Computed values

Q: What does r2SCAN give for ErAgSn intermetallic (P-62m, #189)?
A: The unscreened Drude plasma energy is 1.69 eV, the minimum unscreened plasma energy over polarizations is 1.37 eV, the lowest plasmon frequency is 13.55 eV, the solar absorptance of an opaque sample is 50 %, the daylight transmittance of a 10 nm film is 21 % and the hyperbolic bandwidth is 0.00 eV.

Q: What does r2SCAN give for MoPd2Au intermetallic (R3m, #160)?
A: The unscreened Drude plasma energy is 6.06 eV, the minimum unscreened plasma energy over polarizations is 4.66 eV, the lowest plasmon frequency is 10.00 eV, the localised surface plasmon Q factor (−ε_1/ε_2) for 633 nm light is 0.20, the solar absorptance of an opaque sample is 34 % and the daylight transmittance of a 10 nm film is 20 %.

Q: What does r2SCAN give for Au3InGaSn (P21/m)?
A: The unscreened Drude plasma energy is 6.43 eV, the minimum unscreened plasma energy over polarizations is 6.08 eV, the lowest plasmon frequency is 11.16 eV, the localised surface plasmon Q factor (−ε_1/ε_2) for 633 nm light is 1.2, the solar absorptance of an opaque sample is 19 % and the daylight transmittance of a 10 nm film is 17 %.

Q: What does r2SCAN give for MgPt5Te (P4/mmm)?
A: The unscreened Drude plasma energy is 2.40 eV, the minimum unscreened plasma energy over polarizations is 2.22 eV, the lowest plasmon frequency is 20.66 eV, the localised surface plasmon Q factor (−ε_1/ε_2) for 633 nm light is 0.42, the solar absorptance of an opaque sample is 32 % and the daylight transmittance of a 10 nm film is 15 %.

Task: estimate the r2SCAN result for CrCoRuSi (chromium cobalt ruthenium silicide) (F-43m, #216).
Answer: unscreened Drude plasma energy 2.56 eV, lowest plasmon frequency 19.85 eV, solar absorptance of an opaque sample 49 %, daylight transmittance of a 10 nm film 17 % and average imaginary part of the interband relative permittivity (800–2500 nm) 19

Q: What does r2SCAN give for Hf2NiZn3 intermetallic (Pmm2, #25)?
A: The unscreened Drude plasma energy is 4.24 eV, the minimum unscreened plasma energy over polarizations is 2.97 eV, the lowest plasmon frequency is 14.94 eV, the localised surface plasmon Q factor (−ε_1/ε_2) for 633 nm light is 0.07, the solar absorptance of an opaque sample is 42 % and the daylight transmittance of a 10 nm film is 30 %.

Q: What does r2SCAN give for NbMoPt14 (P4/mmm)?
A: The unscreened Drude plasma energy is 4.53 eV, the minimum unscreened plasma energy over polarizations is 2.92 eV, the localised surface plasmon Q factor (−ε_1/ε_2) for 633 nm light is 0.48, the solar absorptance of an opaque sample is 28 %, the daylight transmittance of a 10 nm film is 12 % and the hyperbolic bandwidth is 0.00 eV.

Task: estimate the r2SCAN result for Ni3InSn5 intermetallic (P6/mmm, #191).
Answer: unscreened Drude plasma energy 5.44 eV, minimum unscreened plasma energy over polarizations 4.95 eV, lowest plasmon frequency 14.12 eV, localised surface plasmon Q factor (−ε_1/ε_2) for 633 nm light 0.74, solar absorptance of an opaque sample 29 % and daylight transmittance of a 10 nm film 21 %

Task: estimate the r2SCAN result for Hf6C3ON2 (C2/m, #12).
Answer: unscreened Drude plasma energy 5.16 eV, minimum unscreened plasma energy over polarizations 4.24 eV, lowest plasmon frequency 19.75 eV, localised surface plasmon Q factor (−ε_1/ε_2) for 633 nm light 1.1, solar absorptance of an opaque sample 35 % and daylight transmittance of a 10 nm film 58 %

Q: What does r2SCAN give for Ba5AuIn4 intermetallic (P4/mmm, #123)?
A: The unscreened Drude plasma energy is 3.84 eV, the minimum unscreened plasma energy over polarizations is 3.19 eV, the lowest plasmon frequency is 8.83 eV, the localised surface plasmon Q factor (−ε_1/ε_2) for 633 nm light is 0.58, the solar absorptance of an opaque sample is 38 % and the daylight transmittance of a 10 nm film is 36 %.

Q: What does r2SCAN give for YScAu4Zn2 (R-3m)?
A: The unscreened Drude plasma energy is 5.94 eV, the minimum unscreened plasma energy over polarizations is 4.88 eV, the lowest plasmon frequency is 12.05 eV, the localised surface plasmon Q factor (−ε_1/ε_2) for 633 nm light is 0.87, the solar absorptance of an opaque sample is 30 % and the daylight transmittance of a 10 nm film is 38 %.

Q: What does r2SCAN give for VWIr6 intermetallic (P-6m2, #187)?
A: The unscreened Drude plasma energy is 4.82 eV, the minimum unscreened plasma energy over polarizations is 4.50 eV, the solar absorptance of an opaque sample is 38 %, the daylight transmittance of a 10 nm film is 9 %, the hyperbolic bandwidth is 0.00 eV and the average imaginary part of the interband relative permittivity (800–2500 nm) is 37.

Task: estimate the r2SCAN result for Ce6Mg23Sb (cerium magnesium antimonide) (Fm-3m, #225).
Answer: unscreened Drude plasma energy 1.89 eV, lowest plasmon frequency 11.21 eV, localised surface plasmon Q factor (−ε_1/ε_2) for 633 nm light 0.33, solar absorptance of an opaque sample 35 %, daylight transmittance of a 10 nm film 26 % and average imaginary part of the interband relative permittivity (800–2500 nm) 52

Q: What does r2SCAN give for Fe3CoAl4 intermetallic (P4/mmm, #123)?
A: The unscreened Drude plasma energy is 2.79 eV, the lowest plasmon frequency is 19.06 eV, the solar absorptance of an opaque sample is 49 %, the daylight transmittance of a 10 nm film is 23 %, the hyperbolic bandwidth is 0.00 eV and the average imaginary part of the interband relative permittivity (800–2500 nm) is 20.

Q: What does r2SCAN+rVV10 give for NiSe2 (nickel selenide) (P-3m1, #164)?
A: The unscreened Drude plasma energy is 4.44 eV, the minimum unscreened plasma energy over polarizations is 4.33 eV, the lowest plasmon frequency is 6.08 eV, the localised surface plasmon Q factor (−ε_1/ε_2) for 633 nm light is 0.25, the solar absorptance of an opaque sample is 37 % and the daylight transmittance of a 10 nm film is 20 %.

Task: estimate the r2SCAN result for NbFeRuSn (F-43m).
Answer: unscreened Drude plasma energy 2.48 eV, lowest plasmon frequency 20.10 eV, solar absorptance of an opaque sample 47 %, daylight transmittance of a 10 nm film 19 % and average imaginary part of the interband relative permittivity (800–2500 nm) 29